DFT results

Q: What does the Bethe-Salpeter equation (on r²SCAN's bands) give for α-ZnCl2?
A: The S_1 exciton binding energy (BSE) is 0.761 eV, the energy offset ΔE of the lowest optically bright exciton from the lowest singlet state is 0.000 meV, the E(first non-dark singlet) − E(S_1) is 0.000 meV, the total oscillator strength f_tot of the first bright exciton is 2.98 per nm³, the f_osc (first bright exciton, optimal polarization) is 8.9 per nm³ and the E(S_1) − E(T_1) is 199.1 meV.

Q: What does the Bethe-Salpeter equation (on r²SCAN's bands) give for Mg2RuH6 (space group Fm-3m)?
A: The S_1 exciton binding energy (BSE) is 0.629 eV.

Q: What does the Bethe-Salpeter equation (on r²SCAN's bands) give for Ba3In2O5Cl2 (space group I213) (gap: G0W0)?
A: The S_1 exciton binding energy (BSE) is 0.628 eV, the energy offset ΔE of the lowest optically bright exciton from the lowest singlet state is 87 meV, the E(first non-dark singlet) − E(S_1) is 0.000 meV, the total oscillator strength f_tot of the first bright exciton is 2.27 per nm³, the f_osc (first bright exciton, optimal polarization) is 2.3 per nm³ and the E(S_1) − E(T_1) is 235.2 meV.

Task: estimate the the Bethe-Salpeter equation (on r²SCAN's bands) result for BaAl4O7 (space group C2/c) (gap: G0W0).
Answer: S_1 exciton binding energy (BSE) 0.690 eV, energy offset ΔE of the lowest optically bright exciton from the lowest singlet state 0.000 meV, E(first non-dark singlet) − E(S_1) 0.000 meV, total oscillator strength f_tot of the first bright exciton 0.17 per nm³, f_osc (first bright exciton, optimal polarization) 0.5 per nm³ and E(S_1) − E(T_1) 57.1 meV